{"compound": "In3Ga4Sb4As3", "space_group": "R3m", "system": "ε_biax = +3.6% in the (0001) plane", "method": "HSE06", "calculated band gap E_g [eV]": 0.0}
{"compound": "C5H7I2N5", "space_group": "Pnma", "method": "rVV10", "calculated band gap E_g [eV]": 1.6}
{"compound": "NaCuSe", "space_group": "Cmme", "system": "-1% biaxial strain in the (001) plane", "method": "DD-r2SCANH", "calculated band gap E_g [eV]": 3.5}
{"compound": "AcFeO6Cl", "space_group": "P312", "method": "HSE06", "remark": "doubtful", "calculated band gap E_g [eV]": 1.3}
{"compound": "Fe2Co3Ga", "space_group": "P-3m1", "system": "ε_biax = +3% in the (0001) plane", "method": "TM", "calculated band gap E_g [eV]": 0.0}
{"compound": "HgMoF6", "space_group": "Fm-3m", "method": "HSE06", "calculated band gap E_g [eV]": 0.4}
{"compound": "C2H8N2", "space_group": "P2_1/c", "system": "under 2 GPa pressure", "method": "HSE06+D3", "calculated band gap E_g [eV]": 6.0}
{"compound": "Sn2InTe4", "space_group": "P2/m", "method": "HSE06", "calculated band gap E_g [eV]": 0.0}